DFT results

Ir [R-3m], (0001) facet, thickness t = 13.3 Å
functional: PET-OMat-S (machine-learned potential)
surface energy γ: 2.11 J m⁻²

Ta3Nb3B8 [P-1]
functional: r²SCAN
average nearest-neighbor distance around Nb (CN = 7): 2.422 Å

Ca2ScPd4Ge3 [P-4m2], neutral Ge-on-Pd antisite (site 1 of 3), 30-atom cell, from the pure elements
functional: HSE
remark: doubtful: it includes the strain energy of another functional's geometry
energy of formation: 1.23 eV

CrWTiHf2N5 [Imm2]
functional: GGA-PBEsol
V/N: 10.1 Å³/atom

Fe4CoPdNi2 [I4mm], (100) surface, 7.2 Å film
functional: r²SCAN
surface energy γ: 2.25 J m⁻²

La2Pd4InAl3 [C222], point defect Al_La×, periodic cell with 30 atoms
functional: HSE
density of states N(E) averaged over approximately E_F ± 0.4 eV: 0.486 states/eV per atom

Cs2PbSn2Te4 [C2/m], point defect Pb_i×, periodic cell with 27 atoms
functional: HSE
largest displacement magnitude among host-lattice atoms: 1.389 Å

Tl2ZrBr6 [R-3]
functional: r2SCAN+rVV10
unit cell dimension a: 7.469 Å
c-axis lattice parameter: 17.73 Å

La4In3 [R-3]
functional: SevenNet-l3i5 (machine-learned potential)
C11: 51.88 GPa
C12: 34.43 GPa
C13: 34.36 GPa
C33: 54.49 GPa
C44: 4.46 GPa

Rb4OBr2 [I4/mmm], (100) facet, thickness t = 13.5 Å
functional: HSE
calculated band-gap energy: 1.60 eV

Ti3VC2Sb2 [P3m1], (11-20) surface, 8.0 Å film
functional: r²SCAN
average nearest-neighbor distance ⟨d_NN⟩: 2.214 Å
vertical distance between the film's topmost and bottommost nuclei: 7.487 Å
shortest interatomic distance: 1.947 Å

WMoSTe3 [Pm], point defect V_S× (next to 2 Mo and 1 W), periodic cell with 24 atoms
functional: rVV10
density of states N(E) averaged over approximately E_F ± 0.4 eV: 0.421 states/eV per atom